Calculated properties

[DFT-HSE06] RbNiO6I (P312), at 3 GPa: calculated E_g = 3.30 eV
[DFT-HSE06] MoTiNbTe₆ (P3m1) (remark: doubtful: it includes the strain energy of another functional's geometry): formation enthalpy = -0.50 eV/atom
[DFT-r2SCAN] BaNiCl6 (R-3m): formation enthalpy = -1.41 eV/atom
[LAK] Ge2SnS3 (P-3m1): formation enthalpy = -0.17 eV/atom
[DFT-PBEsol] LiNbO3-type ZnTiO3 (R3c): compression modulus = 192 GPa
[DFT-r2SCAN] In₃Ga₂N₅ (C2/m): calculated E_g (direct) = 1.455 eV
[DFT-PBEsol] Ni₂CoW (I4/mmm) (remark: doubtful: the average over energy may be far from the value at the Fermi level itself, and can even change the other way): density of states within about 0.2 eV of the Fermi energy = 0.786 states/eV per atom
[DFT-HSE06] YLa₇O₁₂ (Pm), at 6 GPa: calculated E_g = 3.65 eV